{"formula": "orthorhombic CdCsTe3Y", "sg": "Cmcm", "xc": "r2SCAN+rVV10", "heat of formation [eV/atom]": -1.31}
{"formula": "orthorhombic PdSe2Tl2", "sg": "Cmmm", "xc": "r2SCAN+rVV10", "heat of formation [eV/atom]": -0.42}
{"formula": "hexagonal boron nitride", "sg": "P63/mmc", "xc": "r2SCAN+D4", "heat of formation [eV/atom]": -1.39, "experimental value": "formation enthalpy -60.2 kcal/mol (hexagonal, 298 K, fluorine combustion calorimetry)"}
{"formula": "triclinic Fe5S12", "sg": "P-1", "case": "without spin polarization", "xc": "r2SCAN+rVV10", "heat of formation [eV/atom]": -0.44}
{"formula": "orthorhombic Cd2HgZr", "sg": "Cmcm", "xc": "PBE", "heat of formation [eV/atom]": -0.11}
{"formula": "monoclinic B2Ba4N4O", "sg": "C2/m", "xc": "r²SCAN", "heat of formation [eV/atom]": -1.40}
{"formula": "monoclinic AgCl6K2Sb", "sg": "P21/c", "xc": "r2SCAN+rVV10", "heat of formation [eV/atom]": -1.51}
{"formula": "triclinic Br7Hf2", "sg": "P-1", "case": "without spin polarization", "xc": "vdW-DF-cx", "heat of formation [eV/atom]": -1.34}
{"formula": "hexagonal Al5CuNd3", "sg": "P-62m", "xc": "r²SCAN", "heat of formation [eV/atom]": -0.48}
{"formula": "NaYTe2", "sg": "R-3m", "xc": "r2SCAN+rVV10", "heat of formation [eV/atom]": -1.58}
{"formula": "orthorhombic Na3CH2Cl3", "sg": "Cmme", "xc": "r²SCAN", "heat of formation [eV/atom]": -1.45}
{"formula": "orthorhombic niobium dioxide bromide", "sg": "Pbcm", "xc": "r2SCAN+rVV10", "heat of formation [eV/atom]": -2.38}
{"formula": "hexagonal B2LaRu3", "sg": "P6/mmm", "xc": "r²SCAN", "heat of formation [eV/atom]": -0.44}
{"formula": "SrSn2As2", "sg": "R-3m", "xc": "r2SCAN+rVV10", "heat of formation [eV/atom]": -0.66}
{"formula": "hexagonal Ir3Sc2Si", "sg": "P63/mmc", "xc": "r²SCAN", "heat of formation [eV/atom]": -1.06}
{"formula": "trigonal yttrium oxytelluride", "sg": "P-3m1", "xc": "r²SCAN", "heat of formation [eV/atom]": -3.17}
{"formula": "RbPd2S2", "sg": "I4/mmm", "xc": "r²SCAN", "heat of formation [eV/atom]": -0.53}
{"formula": "trigonal AsInNiO6", "sg": "P312", "xc": "r2SCAN+rVV10", "heat of formation [eV/atom]": -1.45}
{"formula": "trigonal B2CaO6Ti", "sg": "P-31c", "xc": "r²SCAN", "heat of formation [eV/atom]": -3.04}
{"formula": "tetragonal AuRhZn2", "sg": "I4/mmm", "xc": "r²SCAN", "heat of formation [eV/atom]": -0.35}
{"formula": "GaSbF8", "sg": "C2/m", "xc": "r²SCAN", "heat of formation [eV/atom]": -2.53}
{"formula": "tetragonal Ge2LuPd2", "sg": "I4/mmm", "xc": "r2SCAN+rVV10", "heat of formation [eV/atom]": -0.75}
{"formula": "delafossite CuLaO2", "sg": "R-3m", "xc": "r²SCAN", "heat of formation [eV/atom]": -2.50}
{"formula": "trigonal Cl2Ge2O3", "sg": "P321", "xc": "r²SCAN", "heat of formation [eV/atom]": -1.50}